Cr2MnFeAl2 (space group P4mm, No. 99) by r2SCAN meta-GGA -> ρ 5.44 g/cm^3, energy above the lowest-energy combination of other phases 133 meV/atom, E_coh 3.75 eV atom⁻¹, D(EF) 0.44 per eV per atom
Bi2Se (space group P-3m1, No. 164) by r²SCAN+rVV10 -> ρ 8.65 g/cm^3, energy above the lowest-energy combination of other phases 7 meV/atom, E_coh 2.81 eV atom⁻¹, D(EF) 0.05 per eV per atom
SrNb2O4 (space group Pbcm, No. 57) by r2SCAN meta-GGA -> ρ 5.95 g/cm^3, energy above the lowest-energy combination of other phases 22 meV/atom, E_coh 6.59 eV atom⁻¹
BaGdCuSe3 (space group Cmcm, No. 63) by r²SCAN+rVV10 -> ρ 6.36 g/cm^3, energy above the lowest-energy combination of other phases -64 meV/atom, E_coh 4.95 eV atom⁻¹
VNiB (space group Pnma, No. 62) by DFT (PBEsol) -> ρ 7.16 g/cm^3, energy above the lowest-energy combination of other phases 34 meV/atom, D(EF) 0.23 per eV per atom
MnRu16Si15 (space group Fm-3m, No. 225) by r2SCAN meta-GGA -> ρ 8.75 g/cm^3, energy above the lowest-energy combination of other phases 7 meV/atom, E_coh 6.08 eV atom⁻¹, D(EF) 0.17 per eV per atom
orthorhombic SrPbO3 (space group Pnma) by r2SCAN meta-GGA -> ρ 7.70 g/cm^3, energy above the lowest-energy combination of other phases -21 meV/atom, E_coh 4.53 eV atom⁻¹; vs experiment: density 7.79 g/cm³ (orthorhombic distorted perovskite)
ScNb4C4 (space group I4/m, No. 87) by r2SCAN meta-GGA -> ρ 6.73 g/cm^3, energy above the lowest-energy combination of other phases -10 meV/atom, E_coh 7.44 eV atom⁻¹, D(EF) 0.20 per eV per atom
Ag7Te2Se2 (space group Cm) by r2SCAN meta-GGA -> ρ 7.31 g/cm^3, energy above the lowest-energy combination of other phases 38 meV/atom, E_coh 2.77 eV atom⁻¹, D(EF) 0.44 per eV per atom
ScNbGe (space group P4/nmm, No. 129) by r2SCAN meta-GGA -> ρ 6.13 g/cm^3, energy above the lowest-energy combination of other phases -28 meV/atom, E_coh 5.50 eV atom⁻¹, D(EF) 0.45 per eV per atom
monoclinic double perovskite strontium gadolinium tantalate by r2SCAN meta-GGA -> ρ 7.05 g/cm^3, energy above the lowest-energy combination of other phases -31 meV/atom, E_coh 6.68 eV atom⁻¹
Th3P4-type La3Te4 by r2SCAN meta-GGA -> ρ 6.72 g/cm^3, energy above the lowest-energy combination of other phases 16 meV/atom, E_coh 4.84 eV atom⁻¹, D(EF) 0.93 per eV per atom
olivine-type Ca2GeS4 by r2SCAN meta-GGA -> ρ 2.62 g/cm^3, energy above the lowest-energy combination of other phases -30 meV/atom, E_coh 4.45 eV atom⁻¹; vs experiment: density 2.58 g/cm³ (orthorhombic)
Li2Cd3O4 (space group R-3m, No. 166) by r2SCAN meta-GGA -> ρ 6.71 g/cm^3, energy above the lowest-energy combination of other phases 0 meV/atom, E_coh 3.47 eV atom⁻¹
Pt11ZrS24 (space group R-3, No. 148) by rev-vdW-DF2 -> ρ 7.27 g/cm^3, energy above the lowest-energy combination of other phases 28 meV/atom
Bi2TeSe5 (space group Cmcm, No. 63) by r²SCAN+rVV10 -> ρ 5.85 g/cm^3, energy above the lowest-energy combination of other phases 138 meV/atom, E_coh 2.78 eV atom⁻¹, D(EF) 0.08 per eV per atom